Simulation summary

Formula; System; Theory; Remark; ΔE per atom relative to bulk metal [eV]; Mean adsorption energy per atom relative to free atoms (positive = exothermic) [eV]; ΔE of fission into supported clusters of size 3 and 2 [eV]
adsorbed cobalt cluster of 5 atoms on clean α-MoO3(010); lowest form found, unreacted with the surface; DFT (PBEsol); "the same calculation in r2SCAN+rVV10 missed its lab check; an atom lies within the surface; the flat form isn't level"; 1.12; 4.70; 0.22